Simulation summary

1. Sn$_{2}$SbSe$_{3}$ (space group Immm, orthorhombic): r2SCAN+rVV10 states at the Fermi level per eV per atom of its element (Sn 5s) 0.021, states at the Fermi level per eV per atom of its element (Sn 5p) 0.30, states at the Fermi level per eV per atom of its element (Sb 5s) 0.015, states at the Fermi level per eV per atom of its element (Sb 5p) 0.76, states at the Fermi level per eV per atom of its element (Se 4p) 0.094